First-principles data

Li4TeO5 (P-1) was studied in r²SCAN, where its ρ equals 4.29 g/cc, its formation energy ΔE<sub>cp</sub> relative to the most competing phases equals -45 meV per atom and its cohesive energy equals 4.19 eV atom⁻¹.
tetragonal Fe3 Ni12 Zn1 (P4/mmm) was studied in r²SCAN, where its ρ equals 8.95 g/cc, its formation energy ΔE<sub>cp</sub> relative to the most competing phases equals 0 meV per atom, its cohesive energy equals 4.59 eV atom⁻¹ and its electronic DOS g(E<sub>F</sub>) equals 0.48 per eV per atom.
Within r2SCAN+U, tetragonal O4 Ti1 V1 (I4<sub>1</sub>md) is found to have a ρ of 4.45 g/cc and a formation energy ΔE<sub>cp</sub> relative to the most competing phases of 21 meV per atom.
Within r²SCAN, ZrPd6Zn (P4/mmm) is found to have a ρ of 10.77 g/cc, a formation energy ΔE<sub>cp</sub> relative to the most competing phases of 10 meV per atom, a cohesive energy of 4.59 eV atom⁻¹ and an electronic DOS g(E<sub>F</sub>) of 0.52 per eV per atom.